| compound | symmetry | functional | remark | result |
|---|---|---|---|---|
| LaGeAl3 | I4mm, no. 107 | DFT (PBEsol) | without LO-TO splitting | highest optical phonon frequency at Γ 345 cm-1 |
| Bi2CaSrO6 | R3, no. 146 | AM05 | - | calculated band gap Eg 2.08 eV |
| CuAl2-type NiTa2 | - | AM05 | without LO-TO splitting | highest optical phonon frequency at Γ 373 cm-1 |
| Co2IrTi | P4/mmm, no. 123 | SCAN | - | calculated band gap Eg 0.00 eV |